{"formula": "NiAs-type AlAs", "sg": "P63/mmc", "case": "Cu substituting for Al, 8.33% Cu", "xc": "PBEsol", "DOS within ~0.4 eV of EF [states/eV per atom]": 0.341}
{"formula": "Au3Ag7", "sg": "P-1", "case": "Pt_Au (next to 10 Ag and 2 Au), sublattice concentration 1/9", "xc": "GAM", "remark": "doubtful", "DOS within ~0.4 eV of EF [states/eV per atom]": 0.249}
{"formula": "HfCo2Al", "sg": "Fm-3m", "xc": "BEEF-vdW", "DOS within ~0.4 eV of EF [states/eV per atom]": 0.473, "spin polarization near EF [%]": 49.77, "highest spin magnetic moment among all atomic sites [μ_B]": 0.600}
{"formula": "Nb8Pd", "sg": "Fmmm", "xc": "PET-OMAD-S (machine-learned potential)", "incompressibility [GPa]": 162}
{"formula": "YSc2In3N6", "sg": "Pmm2", "case": "P_N (site 3 of 6), sublattice concentration 1/12", "xc": "r2SCAN", "unit-cell parameter a [angstrom]": 3.344, "cell parameter along the b axis [angstrom]": 4.780, "c-axis length [angstrom]": 9.946, "⟨d⟩ from the doped site to its 6 NNs [angstrom]": 2.519, "change in cell volume per atom [%]": 5.347}
{"formula": "SnZrS3(010) surface", "sg": "Pnma", "case": "3.7-Å-thick slab", "xc": "PBEsol", "CBM depth below vacuum [eV]": 4.4}
{"formula": "Cd2HfTiO6", "sg": "R3", "xc": "MACE-MPA-0 (machine-learned potential)", "ΘD (elastic) [K]": 344.4}
{"formula": "MgCo2V2O8", "sg": "C2/m", "case": "Ge_V, sublattice concentration 1/4", "xc": "PBEsol", "substitution energy [eV]": 3.2}
{"formula": "CoAsO4", "sg": "C2/m", "case": "2D sheet, number of layers: 4", "xc": "sX-LDA", "CBM depth below vacuum [eV]": 5.1}
{"formula": "Rb2NaInF6", "sg": "Fm-3m", "xc": "EV93", "theoretical widest gap in the density of states around EF [eV]": 6.269, "theoretical energy separation between the highest filled and lowest empty states [eV]": 6.269}
{"formula": "dicalcium stannate", "sg": "Pbam", "case": "Gd_Ca, sublattice concentration 1/8", "xc": "HSE06", "remark": "doubtful: it includes the strain energy of another functional's geometry", "substitution energy [eV]": 0.5}
{"formula": "InCrO2", "sg": "R-3m", "xc": "SevenNet-l3i5 (machine-learned potential)", "volume per atom [Å3/atom]": 14}
{"formula": "RuCu", "sg": "P-6m2", "case": "(11-20) surface, 6.5 Å film", "xc": "SOGGA", "remark": "doubtful: it includes the strain energy of another functional's geometry", "surface formation energy [J m-2]": 2.5}
{"formula": "KLiAgVO4", "sg": "I-4", "xc": "HSE06", "ρ_calc [g/cm3]": 3.981, "mean distance to the closest neighbouring atom [angstrom]": 1.955, "average distance d_avg from Ag to the 4 nearest atoms [angstrom]": 2.395, "average distance d_avg from Li to the 4 nearest atoms [angstrom]": 2.002}
{"formula": "La4GaSb", "sg": "C2/c", "xc": "PBEsol", "DOS within ~0.4 eV of EF [states/eV per atom]": 1.081}
{"formula": "L12 VRh3", "case": "Y_V, sublattice concentration 1/8", "xc": "r2SCAN+SOC", "remark": "doubtful: it includes the strain energy of another functional's geometry", "substitution energy [eV]": -0.2}
{"formula": "Ca2Ni4AlSi3", "sg": "C222", "case": "Sb_Si (4-fold site), sublattice concentration 1/9", "xc": "PBEsol", "DOS within ~0.4 eV of EF [states/eV per atom]": 0.596}
{"formula": "UNi4In", "sg": "F-43m", "xc": "HSEsol", "remark": "doubtful", "spin polarization near EF [%]": 15.05, "highest spin magnetic moment among all atomic sites [μ_B]": 1.835}
{"formula": "Sc2Cu2Sn", "sg": "Cmmm", "case": "(100) surface, 8.3 Å film", "xc": "PBEsol", "E_vac − EF [eV]": 4.1}
{"formula": "AuCuSi2", "sg": "P2/m", "case": "neutral Si-on-Au antisite, 32-atom cell", "xc": "HSE06", "DOS within ~0.4 eV of EF [states/eV per atom]": 0.185}
{"formula": "HfTa2SnSe8", "sg": "P2/m", "case": "neutral Ta vacancy, 36-atom cell, from the pure elements", "xc": "PET-MAD-S 1.6 (machine-learned potential)", "remark": "doubtful: it includes the strain energy of another functional's geometry", "defect formation enthalpy ΔHf [eV]": 3.4}
{"formula": "CsVN2", "sg": "Fd-3m", "case": "Va_V^{0}, 32-atom supercell, elemental reference states", "xc": "vdW-DF", "remark": "doubtful: it includes the strain energy of another functional's geometry", "defect formation enthalpy ΔHf [eV]": 11.1}
{"formula": "W2MoVTe8", "sg": "P3m1", "xc": "r2SCAN+rVV10", "theoretical energy separation between the highest filled and lowest empty states [eV]": 0.077}
{"formula": "tetragonal diplatinum silicide", "xc": "vdW-DF3-opt2", "remark": "doubtful", "DOS within ~0.4 eV of EF [states/eV per atom]": 0.272}
{"formula": "TiMo3Se4Te4", "sg": "P3m1", "case": "Bi_Se (site 2 of 4), sublattice concentration 1/12", "xc": "LDA", "remark": "doubtful: it includes the strain energy of another functional's geometry", "substitution energy [eV]": 1.7}
{"formula": "beta-arsenic(III) telluride", "sg": "R-3m", "xc": "LDA (VWN)", "remark": "doubtful: the gap is so narrow that the bands may be crossed or inverted", "theoretical bandgap energy [eV]": 0.1, "expt.": "As2Te3 (monoclinic, C2/m): band gap = 1.0 eV (0 K)"}
{"formula": "Ru2Si", "sg": "C2/m", "xc": "HSE12s", "DOS within ~0.2 eV of EF [states/eV per atom]": 0.446}
{"formula": "MgCu2SnSe4", "sg": "Pmn21", "case": "Cd substituting for Cu, 1 in 8", "xc": "PBEsol+D3(BJ)", "theoretical widest gap in the density of states around EF [eV]": 0.634, "theoretical energy separation between the highest filled and lowest empty states [eV]": 0.000}
{"formula": "CrRh2Co", "sg": "I4/mmm", "case": "(100) surface, 7.4 Å film", "xc": "HSE12s", "DOS within ~0.2 eV of EF [states/eV per atom]": 0.385, "spin polarization near EF [%]": 31.00, "highest spin magnetic moment among all atomic sites [μ_B]": 3.869}
{"formula": "RbCrSe2", "sg": "P-3m1", "case": "I substituting for Se, 1 in 18", "xc": "HSE06", "theoretical widest gap in the density of states around EF [eV]": 0.816, "net μ_spin per cell [μ_B]": 28, "highest spin magnetic moment among all atomic sites [μ_B]": 3.475}
{"formula": "BaRu2BP", "sg": "I4mm", "case": "Va_B^{0}, 25-atom supercell, elemental reference states", "xc": "r2SCAN+SOC", "remark": "doubtful: it includes the strain energy of another functional's geometry", "defect formation enthalpy ΔHf [eV]": 3.1}
{"formula": "CaLa2O2(100) surface", "sg": "I4/mmm", "case": "8.2-Å-thick slab", "xc": "SCAN+rVV10", "E_vac − EF [eV]": 2.6}